Simulation summary

Compound; Space group; experiment; Functional; B_0 [GPa]
Ag2 Li3 Na1 Sb2; No. 115; -; r2SCAN; 47
Na1 Sn1 Te3 Y1; No. 12; -; r2SCAN+rVV10; 39
β-gallium(II) sulfide; -; bulk modulus = 37 GPa; r2SCAN+D4; 34
Al3 Co2 Mn5 V2; No. 119; -; r2SCAN; 84
Ca1 Mg1 Pd1 Sn1; No. 216; -; r2SCAN+rVV10; 69
Cu3 O19 Ta7; No. 11; -; r2SCAN+U; 190
Bi2Te; P-3m1; -; r2SCAN+D4; 31
TaW2; P4/mmm; -; r2SCAN; 280
C1 P3 V4; No. 164; -; r2SCAN; 170
B3 Be1 Mn1; No. 11; -; r2SCAN; 244
B2 Bi1 Hf2; No. 187; -; r2SCAN; 150
As1 Be1 Sb1; No. 92; -; r2SCAN; 60
LiInS2; R-3m; -; r2SCAN; 55
N18 Sc8 Ti9 Zn1; No. 123; -; r2SCAN; 250
Co4 Cu1 O5; No. 2; -; r2SCAN+U+rVV10; 193
SiP; P-3m1; -; r2SCAN+rVV10; 40
Al17 Ga3 Mo4; No. 155; -; r2SCAN; 131
Cs2 Mg1 Sn1 Te4; No. 121; -; r2SCAN+rVV10; 19
half-Heusler HfNiSi; -; -; r2SCAN; 166
K1 S1 Tl1; No. 62; -; PBEsol; 16
Al1 Ca1 Hg1 Na1 S4; No. 7; -; PBEsol; 38
CaCo2O4; P21/m; -; r2SCAN+rVV10; 168
N1 O1 S1 Y1 Zr1; No. 164; -; r2SCAN; 145
Ba3 Bi2 O1; No. 63; -; r2SCAN+rVV10; 33